{"compound": "oxidation of the Ge–Si bond in the SiGe cluster model GeH(SiH3)F-SiH3 by H2O2 in aqueous solution", "system": "3 further explicit waters, etchant at 1 mol/L, multistep oxidation", "method": "ωB97M-V/SMD//B3LYP-D4", "remark": "this method missed its lab check; ωB97M-V's barriers for Ge and SiGe are far above those from measured etch rates", "gas-phase electronic part of the Gibbs energy barrier at 25 °C [kJ/mol]": 13.0, "continuum solvation part of the Gibbs energy barrier at 25 °C [kJ/mol]": 31.0, "zero-point part of the Gibbs energy barrier at 25 °C [kJ/mol]": 1.7, "thermal enthalpy part of the Gibbs energy barrier at 25 °C [kJ/mol]": -1.9, "entropic (-TΔS) part of the Gibbs energy barrier at 25 °C [kJ/mol]": 55.8}
{"compound": "Si–Ge bond oxidation by peracetic acid in water (SiH2(OH)–GeH3 cluster model of SiGe)", "system": "3 further explicit waters, etchant at 1 mol/L, multistep oxidation", "method": "ωB97M-V/SMD//B3LYP-D4", "remark": "this method missed its lab check; ωB97M-V's barriers for Ge and SiGe are far above those from measured etch rates", "gas-phase electronic part of the Gibbs energy barrier at 25 °C [kJ/mol]": 36.1, "continuum solvation part of the Gibbs energy barrier at 25 °C [kJ/mol]": -9.1, "zero-point part of the Gibbs energy barrier at 25 °C [kJ/mol]": 4.3, "thermal enthalpy part of the Gibbs energy barrier at 25 °C [kJ/mol]": 1.7, "entropic (-TΔS) part of the Gibbs energy barrier at 25 °C [kJ/mol]": 48.1}
{"compound": "F⁻-induced Si–Si bond scission in the silicon model cluster Si(OH)3–SiH3 in water", "system": "6 further explicit waters, etchant at 1 mol/L, associative path", "method": "ωB97M-V/SMD//B3LYP-D4", "remark": "this method missed its lab check", "gas-phase electronic part of the Gibbs energy barrier at 25 °C [kJ/mol]": -81.0, "continuum solvation part of the Gibbs energy barrier at 25 °C [kJ/mol]": 68.4, "zero-point part of the Gibbs energy barrier at 25 °C [kJ/mol]": 1.9, "thermal enthalpy part of the Gibbs energy barrier at 25 °C [kJ/mol]": 2.3, "entropic (-TΔS) part of the Gibbs energy barrier at 25 °C [kJ/mol]": 47.8}
{"compound": "neutral aqueous hydrolysis of Hf(OH)3–OHf(OH)3 (a cluster mimicking HfO2) at the Hf–O bond", "system": "3 further explicit waters, in pure water, hydrolysis", "method": "ωB97M-V/SMD//B3LYP-D4", "remark": "this method missed its lab check; the metal has fewer neighbors than in many solids, so may react far more easily than its film; the metal may hold too few waters; ωB97M-V's barriers on metals are below measured ones; forms with a further bridge, which can be much lower, were left out", "gas-phase electronic part of the Gibbs energy barrier at 25 °C [kJ/mol]": 36.5, "continuum solvation part of the Gibbs energy barrier at 25 °C [kJ/mol]": 23.4, "zero-point part of the Gibbs energy barrier at 25 °C [kJ/mol]": 1.9, "thermal enthalpy part of the Gibbs energy barrier at 25 °C [kJ/mol]": -3.8, "entropic (-TΔS) part of the Gibbs energy barrier at 25 °C [kJ/mol]": 7.9}
{"compound": "H3O⁺-assisted Si–O bond scission by HF in the zirconium silicate cluster Si(OH)3-OZr(OH)3 in water", "system": "3 further explicit waters, etchant at 1 mol/L, its parts already together, associative path", "method": "ωB97M-V/SMD//B3LYP-D4", "remark": "this method missed its lab check; the metal has fewer neighbors than in many solids, so may react far more easily than its film; the metal may hold too few waters; forms with a further bridge, which can be much lower, were left out", "gas-phase electronic part of the Gibbs energy barrier at 25 °C [kJ/mol]": -25.8, "continuum solvation part of the Gibbs energy barrier at 25 °C [kJ/mol]": 77.3, "zero-point part of the Gibbs energy barrier at 25 °C [kJ/mol]": -5.9, "thermal enthalpy part of the Gibbs energy barrier at 25 °C [kJ/mol]": -3.0, "entropic (-TΔS) part of the Gibbs energy barrier at 25 °C [kJ/mol]": 5.9}
{"compound": "the aqueous cleavage of the Si-H bond of SiH(SiH3)2-H (a cluster model of silicon) by OH⁻", "system": "2 further explicit waters, etchant at 1 mol/L, associative path", "method": "ωB97M-V/SMD//B3LYP-D4", "remark": "this method missed its lab check; rough, as its top isn't a saddle", "gas-phase electronic part of the Gibbs energy barrier at 25 °C [kJ/mol]": -56.3, "continuum solvation part of the Gibbs energy barrier at 25 °C [kJ/mol]": 71.6, "zero-point part of the Gibbs energy barrier at 25 °C [kJ/mol]": -1.5, "thermal enthalpy part of the Gibbs energy barrier at 25 °C [kJ/mol]": -0.7, "entropic (-TΔS) part of the Gibbs energy barrier at 25 °C [kJ/mol]": 49.0}
{"compound": "hydrolytic cleavage of Ge–H by liquid water in the Ge(SiH3)2(OH)–H cluster representing SiGe", "system": "3 further explicit waters, in pure water, direct path with no adduct", "method": "ωB97M-V/SMD//B3LYP-D4", "remark": "this method missed its lab check; ωB97M-V's barriers for Ge and SiGe are far above those from measured etch rates", "gas-phase electronic part of the Gibbs energy barrier at 25 °C [kJ/mol]": 123.7, "continuum solvation part of the Gibbs energy barrier at 25 °C [kJ/mol]": 8.6, "zero-point part of the Gibbs energy barrier at 25 °C [kJ/mol]": -13.8, "thermal enthalpy part of the Gibbs energy barrier at 25 °C [kJ/mol]": -2.4, "entropic (-TΔS) part of the Gibbs energy barrier at 25 °C [kJ/mol]": 49.5}
{"compound": "aqueous cleavage of the Si-Si bond of SiH3-SiH3 (a cluster model of silicon) by HF with acetic acid", "system": "3 further explicit waters, etchant at 1 mol/L, its parts already together, direct path with no adduct", "method": "ωB97M-V/SMD//B3LYP-D4", "remark": "this method missed its lab check", "gas-phase electronic part of the Gibbs energy barrier at 25 °C [kJ/mol]": 95.8, "continuum solvation part of the Gibbs energy barrier at 25 °C [kJ/mol]": -27.6, "zero-point part of the Gibbs energy barrier at 25 °C [kJ/mol]": -5.4, "thermal enthalpy part of the Gibbs energy barrier at 25 °C [kJ/mol]": 5.0, "entropic (-TΔS) part of the Gibbs energy barrier at 25 °C [kJ/mol]": 35.3}
{"compound": "the aqueous cleavage of the Si-C bond of Si(OH)3-CH2SiH3 (a cluster model of SiC or SiCO) by OH⁻", "system": "no further explicit waters, etchant at 1 mol/L, associative path", "method": "ωB97M-V/SMD//B3LYP-D4", "remark": "this method missed its lab check; with so few waters the separated reactants lie too high, so the etchant seems too reactive", "gas-phase electronic part of the Gibbs energy barrier at 25 °C [kJ/mol]": 24.4, "continuum solvation part of the Gibbs energy barrier at 25 °C [kJ/mol]": 58.6, "zero-point part of the Gibbs energy barrier at 25 °C [kJ/mol]": -3.9, "thermal enthalpy part of the Gibbs energy barrier at 25 °C [kJ/mol]": -2.8, "entropic (-TΔS) part of the Gibbs energy barrier at 25 °C [kJ/mol]": 6.5}
{"compound": "aqueous Si–N bond cleavage by HF2⁻ at a SiH-NH corner site of the Si4(NH)6 cage model of silicon nitride (other corners H-terminated)", "system": "3 further explicit waters, etchant at 1 mol/L, associative path", "method": "ωB97M-V/SMD//B3LYP-D4", "remark": "this method missed its lab check; ωB97M-V's Si-N barriers are far below those from measured etch rates", "gas-phase electronic part of the Gibbs energy barrier at 25 °C [kJ/mol]": -32.1, "continuum solvation part of the Gibbs energy barrier at 25 °C [kJ/mol]": -3.9, "zero-point part of the Gibbs energy barrier at 25 °C [kJ/mol]": 16.4, "thermal enthalpy part of the Gibbs energy barrier at 25 °C [kJ/mol]": 1.1, "entropic (-TΔS) part of the Gibbs energy barrier at 25 °C [kJ/mol]": 52.0}
{"compound": "Ti–N bond cleavage in Ti(OH)3-NHTi(OH)3 (a cluster model of an oxidized titanium nitride surface) by HF in aqueous solution", "system": "3 further explicit waters, etchant at 1 mol/L, a path on which the metal first binds the new group", "method": "ωB97M-V/SMD//B3LYP-D4", "remark": "this method missed its lab check; the metal has fewer neighbors than in many solids, so may react far more easily than its film; the metal may hold too few waters; ωB97M-V's barriers on metals are below measured ones; forms with a further bridge, which can be much lower, were left out", "gas-phase electronic part of the Gibbs energy barrier at 25 °C [kJ/mol]": -19.7, "continuum solvation part of the Gibbs energy barrier at 25 °C [kJ/mol]": 63.0, "zero-point part of the Gibbs energy barrier at 25 °C [kJ/mol]": -16.2, "thermal enthalpy part of the Gibbs energy barrier at 25 °C [kJ/mol]": 3.2, "entropic (-TΔS) part of the Gibbs energy barrier at 25 °C [kJ/mol]": -7.9}
{"compound": "aqueous acid attack by H3O⁺ on cluster-modeled GaN (Ga(OH)2(H2O)-NHGa(OH)2(H2O)) with hydrolytic Ga-N bond rupture", "system": "3 further explicit waters, etchant at 1 mol/L, hydrolysis", "method": "ωB97M-V/SMD//B3LYP-D4", "remark": "this method missed its lab check; the metal has fewer neighbors than in many solids, so may react far more easily than its film; the metal may hold too few waters; ωB97M-V's barriers on metals are below measured ones; forms with a further bridge, which can be much lower, were left out", "gas-phase electronic part of the Gibbs energy barrier at 25 °C [kJ/mol]": 55.8, "continuum solvation part of the Gibbs energy barrier at 25 °C [kJ/mol]": 19.0, "zero-point part of the Gibbs energy barrier at 25 °C [kJ/mol]": -8.7, "thermal enthalpy part of the Gibbs energy barrier at 25 °C [kJ/mol]": -0.3, "entropic (-TΔS) part of the Gibbs energy barrier at 25 °C [kJ/mol]": -0.9}
{"compound": "neutral Si–N hydrolysis of SiF3-NH2 (Si3N4 cluster model) in water", "system": "3 further explicit waters, in pure water, associative path", "method": "ωB97M-V/SMD//B3LYP-D4", "remark": "this method missed its lab check; ωB97M-V's Si-N barriers are far below those from measured etch rates", "gas-phase electronic part of the Gibbs energy barrier at 25 °C [kJ/mol]": 13.7, "continuum solvation part of the Gibbs energy barrier at 25 °C [kJ/mol]": 45.6, "zero-point part of the Gibbs energy barrier at 25 °C [kJ/mol]": -13.9, "thermal enthalpy part of the Gibbs energy barrier at 25 °C [kJ/mol]": 5.3, "entropic (-TΔS) part of the Gibbs energy barrier at 25 °C [kJ/mol]": -14.6}
{"compound": "aqueous cleavage of the Si-O bond of Si(OH)3-OH by acetic acid", "system": "3 further explicit waters, etchant at 1 mol/L, associative path", "method": "ωB97M-V/SMD//B3LYP-D4", "remark": "this method missed its lab check", "gas-phase electronic part of the Gibbs energy barrier at 25 °C [kJ/mol]": -22.8, "continuum solvation part of the Gibbs energy barrier at 25 °C [kJ/mol]": 32.7, "zero-point part of the Gibbs energy barrier at 25 °C [kJ/mol]": 3.9, "thermal enthalpy part of the Gibbs energy barrier at 25 °C [kJ/mol]": -3.7, "entropic (-TΔS) part of the Gibbs energy barrier at 25 °C [kJ/mol]": 58.7}
{"compound": "cleavage of the Si–C bond of Si(OSiH3)3–CH3, a molecular model of a low-κ organosilicate dielectric, by a pair of HF molecules in water", "system": "3 further explicit waters, etchant at 1 mol/L, its parts already together, associative path", "method": "ωB97M-V/SMD//B3LYP-D4", "remark": "this method missed its lab check", "gas-phase electronic part of the Gibbs energy barrier at 25 °C [kJ/mol]": 112.9, "continuum solvation part of the Gibbs energy barrier at 25 °C [kJ/mol]": -10.6, "zero-point part of the Gibbs energy barrier at 25 °C [kJ/mol]": 9.0, "thermal enthalpy part of the Gibbs energy barrier at 25 °C [kJ/mol]": -5.1, "entropic (-TΔS) part of the Gibbs energy barrier at 25 °C [kJ/mol]": 70.8}
{"compound": "F⁻-mediated splitting of Ti(OH)3-OTi(OH)3 (TiO2 model cluster) at its Ti–O bond under aqueous conditions", "system": "3 further explicit waters, etchant at 1 mol/L, a path on which the metal first binds the new group", "method": "ωB97M-V/SMD//B3LYP-D4", "remark": "this method missed its lab check; the metal has fewer neighbors than in many solids, so may react far more easily than its film; the metal may hold too few waters; ωB97M-V's barriers on metals are below measured ones; forms with a further bridge, which can be much lower, were left out", "gas-phase electronic part of the Gibbs energy barrier at 25 °C [kJ/mol]": 32.8, "continuum solvation part of the Gibbs energy barrier at 25 °C [kJ/mol]": 15.9, "zero-point part of the Gibbs energy barrier at 25 °C [kJ/mol]": -6.2, "thermal enthalpy part of the Gibbs energy barrier at 25 °C [kJ/mol]": -1.9, "entropic (-TΔS) part of the Gibbs energy barrier at 25 °C [kJ/mol]": 3.2}
{"compound": "OH⁻ attack on a WO2(OH)-OWO2OH cluster representing WO3 with W–O bond rupture in aqueous medium", "system": "4 further explicit waters, etchant at 1 mol/L, hydrolysis", "method": "ωB97M-V/SMD//B3LYP-D4", "remark": "this method missed its lab check; the metal has fewer neighbors than in many solids, so may react far more easily than its film; the metal may hold too few waters; ωB97M-V's barriers on metals are below measured ones; forms with a further bridge, which can be much lower, were left out", "gas-phase electronic part of the Gibbs energy barrier at 25 °C [kJ/mol]": 35.0, "continuum solvation part of the Gibbs energy barrier at 25 °C [kJ/mol]": 27.7, "zero-point part of the Gibbs energy barrier at 25 °C [kJ/mol]": -7.0, "thermal enthalpy part of the Gibbs energy barrier at 25 °C [kJ/mol]": -3.5, "entropic (-TΔS) part of the Gibbs energy barrier at 25 °C [kJ/mol]": 2.8}
{"compound": "the aqueous cleavage of the Si-O bond of Si(OH)-O at a corner of the cage Si4O6, whose other corners bear H (a cluster model of SiO2) by acid hydrolysis with H3O⁺", "system": "3 further explicit waters, etchant at 1 mol/L, associative path", "method": "ωB97M-V/SMD//B3LYP-D4", "remark": "this method missed its lab check; probably too high, as the hydronium must stay beside the bond", "gas-phase electronic part of the Gibbs energy barrier at 25 °C [kJ/mol]": -28.1, "continuum solvation part of the Gibbs energy barrier at 25 °C [kJ/mol]": 35.4, "zero-point part of the Gibbs energy barrier at 25 °C [kJ/mol]": 3.4, "thermal enthalpy part of the Gibbs energy barrier at 25 °C [kJ/mol]": -2.6, "entropic (-TΔS) part of the Gibbs energy barrier at 25 °C [kJ/mol]": 59.7}
{"compound": "the aqueous cleavage of the In-P bond of In(OH)2(H2O)-PH2 (a cluster model of InP) by water", "system": "1 further explicit water, in pure water, hydrolysis", "method": "ωB97M-V/SMD//B3LYP-D4", "remark": "this method missed its lab check; the metal has fewer neighbors than in many solids, so may react far more easily than its film; the metal may hold too few waters; ωB97M-V's barriers on metals are below measured ones", "gas-phase electronic part of the Gibbs energy barrier at 25 °C [kJ/mol]": 41.5, "continuum solvation part of the Gibbs energy barrier at 25 °C [kJ/mol]": 21.4, "zero-point part of the Gibbs energy barrier at 25 °C [kJ/mol]": -4.6, "thermal enthalpy part of the Gibbs energy barrier at 25 °C [kJ/mol]": -5.1, "entropic (-TΔS) part of the Gibbs energy barrier at 25 °C [kJ/mol]": 45.7}
{"compound": "the aqueous cleavage of the P-O bond of PO(OH)2-OSi(OH)3 (a cluster model of phosphosilicate glass) by HF with H3O⁺", "system": "3 further explicit waters, etchant at 1 mol/L, its parts already together, associative path", "method": "ωB97M-V/SMD//B3LYP-D4", "remark": "this method missed its lab check", "gas-phase electronic part of the Gibbs energy barrier at 25 °C [kJ/mol]": -59.8, "continuum solvation part of the Gibbs energy barrier at 25 °C [kJ/mol]": 80.3, "zero-point part of the Gibbs energy barrier at 25 °C [kJ/mol]": 14.7, "thermal enthalpy part of the Gibbs energy barrier at 25 °C [kJ/mol]": -2.0, "entropic (-TΔS) part of the Gibbs energy barrier at 25 °C [kJ/mol]": 60.3}
{"compound": "Si–O bond cleavage in Si(OSiH3)(OH)2-OSiH3 (SiO2 cluster model) by HF with HCl in aqueous solution", "system": "3 further explicit waters, etchant at 1 mol/L, its parts already together, associative path", "method": "ωB97M-V/SMD//B3LYP-D4", "remark": "this method missed its lab check", "gas-phase electronic part of the Gibbs energy barrier at 25 °C [kJ/mol]": -46.8, "continuum solvation part of the Gibbs energy barrier at 25 °C [kJ/mol]": 36.2, "zero-point part of the Gibbs energy barrier at 25 °C [kJ/mol]": 9.4, "thermal enthalpy part of the Gibbs energy barrier at 25 °C [kJ/mol]": -1.8, "entropic (-TΔS) part of the Gibbs energy barrier at 25 °C [kJ/mol]": 62.0}
{"compound": "Al-O bond scission in Al(OH)2(H2O)-OSi(OH)3 (Al silicate cluster model) by aqueous HF in the presence of H3O⁺", "system": "3 further explicit waters, etchant at 1 mol/L, its parts already together, a path on which the metal first binds the new group", "method": "ωB97M-V/SMD//B3LYP-D4", "remark": "this method missed its lab check; the metal has fewer neighbors than in many solids, so may react far more easily than its film; the metal may hold too few waters; ωB97M-V's barriers on metals are below measured ones; forms with a further bridge, which can be much lower, were left out", "gas-phase electronic part of the Gibbs energy barrier at 25 °C [kJ/mol]": 125.6, "continuum solvation part of the Gibbs energy barrier at 25 °C [kJ/mol]": -50.6, "zero-point part of the Gibbs energy barrier at 25 °C [kJ/mol]": -2.6, "thermal enthalpy part of the Gibbs energy barrier at 25 °C [kJ/mol]": -5.3, "entropic (-TΔS) part of the Gibbs energy barrier at 25 °C [kJ/mol]": 9.5}
{"compound": "aqueous cleavage of the Si-O bond of SiF3-OB(OH)3⁻ (a cluster model of borosilicate glass) by water (helped by H3PO4)", "system": "3 further explicit waters, etchant at 1 mol/L, associative path", "method": "ωB97M-V/SMD//B3LYP-D4", "remark": "this method missed its lab check", "gas-phase electronic part of the Gibbs energy barrier at 25 °C [kJ/mol]": 3.7, "continuum solvation part of the Gibbs energy barrier at 25 °C [kJ/mol]": 25.1, "zero-point part of the Gibbs energy barrier at 25 °C [kJ/mol]": -3.1, "thermal enthalpy part of the Gibbs energy barrier at 25 °C [kJ/mol]": -2.0, "entropic (-TΔS) part of the Gibbs energy barrier at 25 °C [kJ/mol]": 3.0}
{"compound": "OH⁻-induced splitting of the Ga–O bond in a water-solvated gallium silicate cluster (Ga(OH)2(H2O)-OSi(OH)3)", "system": "3 further explicit waters, etchant at 1 mol/L, hydrolysis", "method": "ωB97M-V/SMD//B3LYP-D4", "remark": "this method missed its lab check; the metal has fewer neighbors than in many solids, so may react far more easily than its film; the metal may hold too few waters; ωB97M-V's barriers on metals are below measured ones; forms with a further bridge, which can be much lower, were left out", "gas-phase electronic part of the Gibbs energy barrier at 25 °C [kJ/mol]": 94.3, "continuum solvation part of the Gibbs energy barrier at 25 °C [kJ/mol]": -5.9, "zero-point part of the Gibbs energy barrier at 25 °C [kJ/mol]": -22.7, "thermal enthalpy part of the Gibbs energy barrier at 25 °C [kJ/mol]": -2.2, "entropic (-TΔS) part of the Gibbs energy barrier at 25 °C [kJ/mol]": 3.6}